First-principles data

| formula | space group | case | functional | remark | result |
|---|---|---|---|---|---|
| CoSi2 | Fm-3m | B substituting for Si (BSi) | PBEsol | not checked against measurements | E_f − E_f,min for B sites, Co-rich limit bounded by zero native defect formation energy 0.89 eV; E_f − E_f,min for B sites, Si-rich limit bounded by zero native defect formation energy 2.17 eV; formation energy relative to the most stable B site, at the midpoint of the chemical potential range 1.53 eV |
| amorphous oxide with a metal composition of In:Ga:Zn = 5:1:3 | - | O atom (bonded to 4 In; 2.89 Å from the defect) at an O vacancy holding one H (charge +1; as H on metal; the missing O was bonded to 2 In and 1 Zn; nearest metals In at 2.1 Å, In at 2.1 Å, Zn at 2.2 Å, In at 3.2 Å and Zn at 3.2 Å) | HSE06 on r2SCAN geometries | such values missed their lab check; a learned potential made the glass | ¹⁷O QCC (C_Q) -2.64 MHz |
| gas-phase dissociative electron attachment e⁻ + Mo(PhEt)(CO)3 → Mo(CO)3⁻ + PhEt | - | PhEt: ethylbenzene | r2SCAN-D4//ωB97X-D3(BJ) | not checked against measurements | thermodynamic threshold energy at 0 K 1.27 eV |
| the gas-phase dissociation TiCl4(NCMe)⁺ → TiCl3(NCMe) + Cl⁺ | - | NCMe: acetonitrile | ωB97M-V//ωB97X-D3(BJ) | not checked against measurements | dissociation energy (T = 0 K) 6.36 eV |
| (0001)-oriented α-Al2O3 with a hydroxylated surface, 15.3 bridge-bonded OH per nm² | - | reaction O-H* + SiH(NMe2)3 → O-SiH(NMe2)2* + HNMe2 (first ligand exchange), 1.37 nm² cell | RPBE//r2SCAN+rVV10 | not checked against measurements | reaction energy from separated reactants to separated products 0.29 eV; reaction energy excluding product desorption (separated reactants to adsorbed products) 0.73 eV; desorption energy E_des (gaseous product) -0.45 eV |
| a-InGaZnO4 at a low density of 5.53 g/cm³ | - | Ga atom (neighbours O at 1.84, 1.85 and 1.89 Å; H at 1.58 Å; nearest metal Zn at 3.01 Å; 1.58 Å from the defect) at an O vacancy holding one H (charge -1; as H on metal; the missing O was bonded to 2 In and 1 Ga; nearest metals Ga at 2.0 Å, In at 2.6 Å, In at 2.9 Å, Ga at 2.9 Å and Zn at 3.3 Å) | HSE06 ΔSCF on r2SCAN geometries | not checked against measurements; a learned potential made the glass; metals trap two of the electrons, and in HSE06 such forms are almost never as stable as charge +1; without the cell's charged background, about 0.2 eV higher per unit of positive charge | Ga 2p core-level binding energy shift relative to the Ga average in the defect-free film -0.36 eV |
| gas-phase reaction Nb(NtBu)(NEt2)3 + SiH4 → Nb(NtBu)H(NEt2)2 + SiH3(NEt2) | - | - | PBE0-D3(BJ) | not checked against measurements | heat of reaction at 298 K (ΔH, negative if exothermic) 50.4 kJ mol⁻¹; reaction entropy change at 298 K, 1 bar 49 J/(mol K) |
| electron-capture-induced dissociation of vapor-phase Cu(OAc) into OAc and Cu⁻ | - | - | ωB97M-V//ωB97X-D3(BJ) | not checked against measurements | thermodynamic threshold energy at 0 K 2.48 eV |
| adsorbed MoO2Br2 on Mo(110) with preadsorbed B at 23.2 atoms/nm² | - | 1.12 nm² cell | rev-vdW-DF2 | - | Bader charge on the adsorbate (net) -0.03 e; adsorbate-induced work function change -0.01 eV; largest harmonic frequency of the adsorbed species 988 cm-1 |
| a-SiN:H ([H] = 20 at.%, cell composition Si44N62H26) | - | reaction Si-H + H2 → Si-H + H2 of one molecule with one Si-H bond, at one 1.48 Å bond picked for a low transition state, with the attacked Si bonded to 1 H and 3 N, and the leaving H to 1 Si, with the molecule beside it, before it reacts | r2SCAN+rVV10 | the glass is a bond-switching model | distance between the attacked Si and the leaving H 1.48 Å; Si–H attack distance (target atom to the attacking atom of the molecule) 6.95 Å; distance between the molecule's attacking and transferred hydrogen atoms 0.75 Å; r(H···H) between the transferring and leaving atoms 5.19 Å |
| gas-phase reaction Si(CH3)2(N(CH3)2)2 + cyclo[NHSiH2NHSiH2] → Si(CH3)2(N(CH3)2)(NHSiH2NHSiH2N(CH3)2) | - | second reactant: a molecular model of a silazane ring of two Si; surface modeled: silicon nitride | PBE0-D3(BJ)//ωB97X-D3(BJ) | not checked against measurements; a structure keeps a stray imaginary mode | heat of reaction ΔH at 298 K -115.0 kJ mol⁻¹ |
| SrZrO3 (perovskite) | - | (110) film at -2% biaxial strain, space group Pnma | r2SCAN+rVV10 | not checked against measurements | mean bond distance around Sr 2.627 Å; minimum bond length around Sr 2.462 Å; Sr effective coordination number 7.6; largest strontium shift from the ideal position 0.23 Å; mean bond distance around Zr 2.086 Å; minimum bond length around Zr 2.065 Å |
| single platinum adatom on one pseudomorphic layer of Pt on Ru(0001) | - | - | transition-state theory on RPBE with r2SCAN+rVV10's prefactor | not checked against measurements; the added element's arrangement is assumed | hopping rate per path in the easiest direction at 25 °C 2.5e+09 s⁻¹; hopping rate per path in the easiest direction at 100 °C 9.1e+09 s⁻¹; hopping rate per path in the easiest direction at 250 °C 3.9e+10 s⁻¹ |
| initially bare NiSi(010) surface (Pnma, shortest axis b) at an adsorbed Br coverage of 10.6 nm⁻² | - | 1.13 nm² cell | r2SCAN+rVV10 | a rebuilt layer, which a real surface needn't reach; the starting surface has a lower form | mean Bader charge before modification of surface Ni bonded to 1 Br of the added atoms -0.39 e; q_Ni from Bader analysis, averaged over surface Ni with 1 bonded added Br, after modification -0.27 e; mean d(Ni–Si) of intact back bonds, pre-modification, surface Ni receiving 1 added Br 2.286 Å; average length of the unbroken Ni–Si back bonds after surface modification, for surface Ni atoms with 1 added Br attached 2.259 Å |
| β-Si3N4(0001) bearing 6.0 NH2 groups and 6.0 NH groups per nm² | - | reaction Hf-N-H* + AlMe3 → Hf-N-AlMe2* + CH4 (next cycle's ligand exchange; following N-H* + HfCl4 → N-HfCl3* + HCl and then N-HfCl3* + NH3 → N-HfCl2(NH2)* + HCl and then N-HfCl2(NH2)* + NH3 → N-HfCl(NH2)2* + HCl and then N-HfCl(NH2)2* + NH3 → N-Hf(NH2)3* + HCl; the grafted Hf is bonded to one N and two NH2 of the surface), 1.50 nm² cell | transition-state theory on rev-vdW-DF2//r2SCAN+rVV10 | r2SCAN+rVV10 missed its lab check on barriers | log₁₀ of the rate of crossing the barrier from the gas, per free site, in s⁻¹, at p = 1 Torr and T = 400 °C 2.2; log10 k_ads→TS (k in s⁻¹) at 100 °C -3.1; log10 k_ads→TS (k in s⁻¹) at 200 °C 0.2; log10 k_ads→TS (k in s⁻¹) at 300 °C 2.3; log10 k_ads→TS (k in s⁻¹) at 400 °C 3.8 |
| α-quartz SiO2 | P3221 | Mg on Si's site, in its lowest form at each charge | HSEsol | the supercell may bias an open shell's anisotropy; not checked against measurements | linear strain dependence of the formation energy under in-plane biaxial tension on (001), defect charge -1, Fermi level pinned at the valence band edge -75 meV/%; rate of change of the formation energy with uniaxial-stress tensile strain along [100], q = -1, Fermi energy at the valence band edge, lowest value over orientations -52 meV/%; maximum strain derivative of the defect formation energy over orientations, uniaxial tension along [100], charge state -1, Fermi level at the VBM 0 meV/% |
| the aqueous cleavage of the Si-O bond of Si(OH)3-OSiF3 (a cluster model of SiO2) by H3PO4 | - | 3 further explicit waters, etchant at 1 mol/L, associative path | ωB97M-V/SMD//B3LYP-D4 | this method missed its lab check; the change with temperature is unreliable | maximum Gibbs energy rise from the reactants or any minimum to a later transition state at 80 °C 83.9 kJ mol⁻¹; log10 of the pseudo-first-order Eyring rate constant per bond in s⁻¹ at 80 °C and 1 mol/L etchant 0.5; maximum Gibbs energy rise from the reactants or any minimum to a later transition state at 160 °C 102.4 kJ mol⁻¹; log10 of the pseudo-first-order Eyring rate constant per bond in s⁻¹ at 160 °C and 1 mol/L etchant 0.6 |
| ligand-exchange pathway from AlCl3 + BH3 to AlHCl2 + BH2Cl in the gas phase | - | - | CCSD(T)//ωB97X-D3(BJ) | not checked against measurements | heat of reaction ΔH at 298 K 49.0 kJ mol⁻¹ |
| gaseous SnMe3(dmae) | - | name: (2-dimethylaminoethoxo)trimethyltin | binary-encounter-Bethe (BEB) theory on Hartree-Fock orbitals with an ωB97M-V threshold | not checked against measurements | Maxwellian EII rate coefficient at kT_e = 2 eV 6.1e-16 m³/s; Maxwellian EII rate coefficient at kT_e = 3 eV 4.8e-15 m³/s; Maxwellian EII rate coefficient at kT_e = 5 eV 3.2e-14 m³/s; Maxwellian EII rate coefficient at kT_e = 10 eV 1.7e-13 m³/s |
| HfO2 (Pca2₁) doped with Ce at 6.25% of the cation sublattice | - | stress-free, one quasi-random Hf30Ce2O64 cell, uniform polarization reversal with the polar and spacer layers swapping roles | r²SCAN | not checked against measurements; another path to the same state is lower | polarisation switching barrier 57.2 meV per formula unit |
| amorphous In-Ga oxide (In:Ga = 1:1) | - | O atom (bonded to 2 In and 1 Ga; 3.97 Å from the defect) at interstitial H (charge -1; as H on metal; nearest metals In at 1.9 Å, In at 2.3 Å, In at 2.7 Å, In at 3.2 Å and Ga at 3.4 Å) | LAK on r2SCAN geometries | such values missed their lab check; a learned potential made the glass; usually not the lowest form at this charge | ¹⁷O QCC (C_Q) 5.00 MHz |
| a Si dangling bond (backed by two O and one Si) near the interface of SiO2 on Si(110) | - | 1.4 Å into the amorphous SiO2 from interface 1, total charge 0, reaction: Si-H + H2O → Si-OH + H2 | RPBE + transition-state theory with a kT/h prefactor | one path at one site in one model; not checked against measurements | log10 of the forward rate constant (s⁻¹) from the ZPE-corrected barrier at 125 °C -6.1; log10 of the forward rate constant (s⁻¹) from the ZPE-corrected barrier at 400 °C 1.9 |
| strained Si0.75Ge0.25(001)-(2×1):H, lattice-matched in plane to Si (−1.0%), with the reaction site excluded from the H coverage | - | reaction SiHCl3(g) → SiHCl2* + Cl* (dissociative adsorption) at the two atoms of one dimer (bare Ge and bare Ge), 2.36 nm² cell | r2SCAN+rVV10 | one random arrangement of the alloy | d(Si–Ge) at the TS (bond formed) 2.84 Å; d(Cl–Ge) at the TS (bond formed) 2.49 Å; R(Si-Cl) in the transition-state geometry, bond broken 2.19 Å; lower bound on the imaginary frequency of the transition state 65 cm-1 |
| self-trapped holes (a peroxide at charge +2) in amorphous In-Ga-Zn oxide (In:Ga:Zn = 1:1:4) | - | on atoms within a few Å of an O site at the top of the valence band, originally bonded to Zn at 1.86 Å, Zn at 1.89 Å, In at 1.97 Å, Fermi level at the conduction band minimum, against the perfect film | HISS | a learned potential made the glass; not checked against measurements, and a related check on crystals missed; one site in one model | E_f (q = +2) 4.94 eV |